Crystal & Space group & Case & Theory & Remark & Result & experimental value \\
\hline
Ge1 I6 Mn2 & P3̄1m & atomically thin sheet, 2 monolayers & SCAN+rVV10 & not the ground state & total magnetic moment per atom 1.1 Bohr magnetons per atom & - \\
O8 Si3 Ti1 & P3 & - & HSE06 & - & computed largest gap near E_F 6.127 eV; computed energy gap between occupied and unoccupied states 6.127 eV & - \\
Mg2 Pb2 S3 Se1 & Pm & neutral point defect Se_{S} (site 3 of 3), 32 atoms per supercell & PBEsol+D3 & - & computed largest gap near E_F 0.699 eV; computed energy gap between occupied and unoccupied states 0.699 eV & - \\
Al1 As2 Zr6 & P6̄2m & - & PET-OMat-S (machine-learned potential) & - & elastic constant C44 63.11 GPa; Hill-averaged Poisson ratio 0.303; longitudinal wave velocity of the polycrystalline aggregate 5.276 km s⁻¹; transverse elastic wave velocity in the polycrystal 2.807 km s⁻¹; elastic-constant Debye temperature T_D 341.4 K & - \\
V2Pt3S3Se7 & Cm & sheet, 1 layer & rVV10 & - & cleaving energy 0.5 J/m2 & - \\
Pd2CuAl & I4/mmm & Fe substituting for Pd, 6.25% Fe & r2SCAN & - & D(E) averaged from about 0.4 eV below to about 0.4 eV above E_F 0.289 states/eV per atom; electron spin polarization in an energy window around E_F -17.12 %; net μ_spin per cell 1.955 μB; maximum atom-resolved spin moment 2.518 μB & - \\
Ge2 Pd1 Pt3 & Pmc2₁ & neutral point defect Pd_{Ge} (next to 4 Pd and 5 Pt), relative to the pure elements, supercell of 24 atoms & MS0 & doubtful: it includes the strain energy of another functional's geometry & ΔE_f 2.2 eV & - \\
Au5Cu3 & P4/mmm & (110) surface, 4.0 Å film & AM05 & - & D(E) averaged from about 0.2 eV below to about 0.2 eV above E_F 0.293 states/eV per atom & - \\
As3 Ga3 In4 Sb4 & P1 & point defect Se_{As} (next to 4 In), site fraction 1/6 & r2SCAN & - & lattice parameter a 4.401 Å; b 9.833 Å; lattice constant c 10.74 Å; ⟨d⟩ from the doped site to its 4 NNs 2.761 Å; volume change per atom 1.438 % & - \\
AgInSe2 & Pna21 & (100) surface, 3.7 Å film & HISS & - & valence band maximum below the vacuum level 6.6 eV & - \\
Bi5 Ca2 In1 & I4/mmm & neutral point defect In_{Bi} (next to 8 Bi and 4 Ca), 32 atoms per supercell & r²SCAN+SOC & - & D(E) averaged from about 0.4 eV below to about 0.4 eV above E_F 0.471 states/eV per atom & - \\
Bi2 Br1 O4 Pr1 & P4/mmm & neutral point defect Br_{Bi}, 32 atoms per supercell & PBEsol & - & mean radial displacement of the defect's first coordination shell (positive outward) 0.367 Å; maximum host-atom displacement Δr_max 0.386 Å & - \\
Ag5 F8 La1 & I4̄m2 & point defect Cu_{Ag} (site 2 of 2), site fraction 1/10 & HSE06 & - & computed largest gap near E_F 1.981 eV; computed energy gap between occupied and unoccupied states 1.981 eV & - \\
Si1 Ta1 Zr1 & - & (001) thin film, about 7 Å thick, orientation given in the ordered crystal's axes, with hafnium in place of the outermost zirconium & mBEEF & - & D(E) averaged from about 0.2 eV below to about 0.2 eV above E_F 0.527 states/eV per atom & - \\
Ti4 Zr1(110) surface & I4/m & 13.9 Å thick layer & MS-B86bl & - & vacuum work function 3.3 eV & - \\
Sc6 Se1 Te1 & Amm2 & - & r2SCAN & - & volume per atom 22 Å3/atom & - \\
Au1 In2 Pd2 & P4/mbm & - & WC & - & D(E) averaged from about 0.2 eV below to about 0.2 eV above E_F 0.329 states/eV per atom & - \\
Ba1 Pd1 Zn2 & R3m & point defect Hg_{Zn} (site 2 of 2), site fraction 1/16 & r²SCAN+SOC & - & ΔE_sub -0.2 eV & - \\
Cu3 Pd3 Sn2 & Pmm2 & - & HSE12s & - & D(E) averaged from about 0.4 eV below to about 0.4 eV above E_F 0.270 states/eV per atom & - \\
Pd3Ni7 & C2/m & neutral Ni vacancy (site 1 of 4), 30-atom cell & PBEsol & - & mean radial displacement of the defect's first coordination shell (positive outward) -0.020 Å; maximum host-atom displacement Δr_max 0.112 Å & - \\
lanthanum ferrite & R3̄c & - & r2SCAN & - & total magnetic moment per atom 0.8 Bohr magnetons per atom & LaFeO3 (orthorhombic perovskite, Pnma): saturation moment per atom = 0.0088 μB (single crystal, in a saturating field, weak ferromagnetic moment of canted antiferromagnet) \\
molybdenum dichloride dioxide & - & point defect F_{O} (site 2 of 2) in a sheet, site fraction 1/8 & PBEsol & - & valence band maximum below the vacuum level 6.2 eV & - \\
Pd12 Ti3 Y1 & P4/mmm & - & PBEsol & - & D(E) averaged from about 0.4 eV below to about 0.4 eV above E_F 0.255 states/eV per atom & - \\
Co3 Ge2(101̄1) surface & R3̄m & 4.2 Å thick layer & PBEsol & - & D(E) averaged from about 0.2 eV below to about 0.2 eV above E_F 1.144 states/eV per atom; electron spin polarization in an energy window around E_F -45.23 %; maximum atom-resolved spin moment 1.460 μB & - \\
Zr2CrZn & P4/mmm & Fe substituting for Cr, 1 in 8 & PBEsol & - & D(E) averaged from about 0.4 eV below to about 0.4 eV above E_F 1.028 states/eV per atom; electron spin polarization in an energy window around E_F -12.48 %; net μ_spin per cell 3.265 μB; maximum atom-resolved spin moment 0.706 μB & - \\
Nb1 S6 Se4 Sn4 & P3m1 & - & r2SCAN & - & D(E) averaged from about 0.4 eV below to about 0.4 eV above E_F 0.172 states/eV per atom & - \\
O7 V2 Y2(110) surface & C2/m & 16.0 Å thick layer & r2SCAN & - & maximum atom-resolved spin moment 1.270 μB & - \\
Mo1 N4 W3 & Pmn2₁ & neutral point defect V_{Mo}, relative to the pure elements, supercell of 32 atoms & vdW-DF2 & doubtful: it includes the strain energy of another functional's geometry & ΔE_f -3.7 eV & - \\
Ag2 Be1 S4 Sn1(100) surface & I4̄2m & 10.5 Å thick layer & HSE06 & - & E_surf 0.7 J/m2 & - \\
As1 C1 Zr3(110) surface & Cmcm & 13.3 Å thick layer & r2SCAN & - & D(E) averaged from about 0.2 eV below to about 0.2 eV above E_F 0.598 states/eV per atom & - \\
Cd1 Hg1 S1 Se1(112̄0) surface & P3m1 & 6.4 Å thick layer & HSE06 & - & computed E_gap 2.3 eV & - \\
Ta2 W3(001) surface & P4/mmm & 8.0 Å thick layer & PBEsol & - & computed E_gap 0.0 eV & - \\